Simulation summary

At the r²SCAN+rVV10 with HSE06 band edges level, a cubic SrMg(100)/cubic MgO(100) stack (remark: this method failed a lab check: a barrier's change between two metals on one substrate) shows an electron barrier height of 2.46 eV and a hole barrier height of 4.23 eV.

Experiment gives Na on Si a Schottky barrier for electrons of 0.43 eV (300 K, n-type). According to r²SCAN with HSE06 band edges, a Na/Si(110) Schottky contact has an electron barrier height of 0.689 eV and a hole barrier height of 0.430 eV.

At the r²SCAN+rVV10 with HSE06 band edges level, P63/mmc Ta4AlC3(0001) on P63/mmc BN(0001) (remark: this method failed a lab check: a barrier's change between two metals on one substrate) shows an electron barrier height of 2.41 eV and a hole barrier height of 3.10 eV.

At the r²SCAN+rVV10 with HSE06 band edges level, a VTe₂ contact to single-layer InSe (remark: this method failed a lab check: a barrier's change between two contacts, against spectra) shows an electron barrier height of 0.781 eV and a hole barrier height of 1.63 eV.

According to r²SCAN with HSE06 band edges, a MoN/BeTe(110) Schottky contact (remark: this method failed a lab check: a barrier's change between two contacts on one III–V crystal; this method failed a lab check: a barrier's change between two nitrides or other such compounds on Si or Ge) has an electron barrier height of 1.57 eV and a hole barrier height of 0.843 eV.

According to r²SCAN+rVV10 with HSE06 band edges, a cubic Au(100)/monoclinic Li₃TaO₄(010) stack (remark: this method failed a lab check: a barrier's change between two metals on one substrate) has an electron barrier height of 2.68 eV and a hole barrier height of 3.48 eV.

At the r²SCAN with HSE06 band edges level, PdCoO2 on Ga2AsSb(001) (remark: this method failed a lab check: a barrier's change between two contacts on one III–V crystal; this method failed a lab check: a barrier's change between two nitrides or other such compounds on Si or Ge) shows an electron barrier height of 0.284 eV and a hole barrier height of 0.128 eV.

According to r²SCAN+rVV10 with HSE06 band edges, a cubic Au(110)/trigonal Ge₃N₄(101̄0) stack (remark: this method failed a lab check: a barrier's change between two metals on one substrate) has an electron barrier height of 2.66 eV and a hole barrier height of 1.16 eV.

At the r²SCAN+rVV10 with HSE06 band edges level, a cubic TiW(110) [bcc (110)]/cubic CdF₂(110) stack, coincidence cell 3 (remark: this method failed a lab check: a barrier's change between two metals on one substrate) shows an electron barrier height of 0.0175 eV and a hole barrier height of 5.21 eV.

At the r²SCAN+rVV10 with HSE06 band edges level, Fd-3m TiW(100) [bcc (100)] on Fm-3m KBr(100) (remark: this method failed a lab check: a barrier's change between two metals on one substrate) shows an electron barrier height of 0.726 eV and a hole barrier height of 4.79 eV.

At the r²SCAN+rVV10 with HSE06 band edges level, a cubic Ta(111)/InSe(0001) (P6̄m2) stack (remark: this method failed a lab check: a barrier's change between two metals on one substrate) shows an electron barrier height of 0.663 eV and a hole barrier height of 0.439 eV.

At the r²SCAN with hybrid band edges level, the Sr₂Ta₂O₇/GaN interface (remark: a learned potential made the glass; this method failed a lab check: barrier for electrons) shows an electron tunneling barrier of 1.82 eV.